wurtzite-structure AlN containing 8.33 at.% calcium and 8.33 at.% titanium relative to total cations, (0001) film, in-plane biaxial strain +2%, a single quasi-random Al40Ca4Ti4N48 configuration, best (lowest) unconstrained path found for reversing P in 48 f.u. by r2SCAN+rVV10 -> volume per cation site (at the transition state) 22.66 Å³, c/a ratio (at the transition state) 1.534, calculated band gap (at the transition state) 2.0 eV
wurtzite-structure Al0.75Sc0.25N containing 2.08 at.% zinc and 2.08 at.% hafnium relative to total cations, fully relaxed, one Al34Sc12HfZnN48 SQS, uniform switching through the layered hexagonal (P6_3/mmc) structure by r2SCAN+rVV10 -> volume per cation site (at the transition state) 21.62 Å³, c/a ratio (at the transition state) 1.289, calculated band gap (at the transition state) 2.3 eV
layered hexagonal (held flat) Al0.67Sc0.33N with C on 2.08% of the anion sites and O on 2.08% of the anion sites, stress-free, Al32Sc16CN46O SQS supercell, one configuration by r2SCAN+rVV10 -> volume per cation site 21.87 Å³, c/a ratio 1.256
cation-codoped polar orthorhombic HfO2 containing Y (6.25% of cation sites) and Ta (6.25% of cation sites), (001) film with εxx = εyy = 0% in the film plane, one Hf28Y2Ta2O64 SQS supercell, all polar units switched together via the tetragonal phase by r2SCAN+rVV10 -> volume per cation site (at the transition state) 33.35 Å³, calculated band gap (at the transition state) 4.4 eV
nonpolar orthorhombic Pbcn Hf0.5Zr0.5O2 co-doped with 6.25% Sc on the cation sublattice and 3.12% H on the anion sublattice, stress-free, Hf15Zr15Sc2O62H2 SQS supercell, one configuration by r2SCAN+rVV10 -> volume per cation site 36.51 Å³
rocksalt-structured Al0.75Sc0.25N with 4.17% of its cation sites taken by Ca and 4.17% by Si, stress-free, Al32Sc12Si2Ca2N48 SQS supercell, one configuration by r2SCAN+rVV10 -> volume per cation site 18.52 Å³
lithium and scandium co-doped zinc blende ZnO, 16.7 at.% Li and 16.7 at.% Sc on the cation sublattice, stress-free, Zn32Li8Sc8O48 SQS supercell, one configuration by r2SCAN+rVV10 -> volume per cation site 23.65 Å³
HfO2 in the tetragonal P42/nmc phase with 3.12% barium and 6.25% tantalum substitution on the cation sublattice, stress-free, Hf29Ta2BaO64 SQS supercell, one configuration by r2SCAN+rVV10 (remark: the tetragonal cell is distorted, and is tetragonal only on average) -> volume per cation site 33.48 Å³
lithium and silicon co-doped zinc blende GaN, 8.33 at.% Li and 16.7 at.% Si on the cation sublattice, stress-free, Ga36Si8Li4N48 SQS supercell, one configuration by r2SCAN+rVV10 -> volume per cation site 21.79 Å³
wurtzite GaN with Dy on 4.17% of the cation sites, stress-free, one quasi-random Ga46Dy2N48 cell, uniform polarization reversal through the layered hexagonal structure by r2SCAN+rVV10 (remark: 4f levels left out) -> volume per cation site (at the transition state) 22.64 Å³, c/a ratio (at the transition state) 1.413, calculated band gap (at the transition state) 1.8 eV
polar orthorhombic (Pca21) ZrO2 with Sc on 6.25% of the cation sites and Cl on 3.12% of the anion sites, stress-free, one quasi-random Zr30Sc2O62Cl2 cell by r2SCAN+rVV10 -> volume per cation site 34.39 Å³, mean polar displacement of the anions from their fluorite sites 0.300 Å
Pca2₁ Hf0.5Zr0.5O2 with 12.5% La on cation sites, compensated by vacancies on 3.12% of O sites, lattice-matched to the polar phase's (001) plane under -2% biaxial strain, own minimum-energy orientation, cation disorder from a single Hf14Zr14La4O62 SQS by r2SCAN+rVV10 -> volume per cation site 34.54 Å³, mean in-plane stress (positive if tensile) -3.0 GPa